Rh2Y2Mg (No. 71), under 6 GPa pressure by PBEsol → lowest zone-centre optic mode frequency (negative when imaginary) 119.5 1/cm